Ta3VMo2 (P4/mmm, No. 123) by DFT (r2SCAN) -> imaginary part of the dielectric constant due to interband transitions at 0.5 eV 122, imaginary part of the dielectric constant due to interband transitions at 0.75 eV 78, imaginary part of the dielectric constant due to interband transitions at 1 eV 64, imaginary part of the dielectric constant due to interband transitions at 1.25 eV 30, imaginary part of the dielectric constant due to interband transitions at 1.5 eV 21, imaginary part of the dielectric constant due to interband transitions at 2 eV 18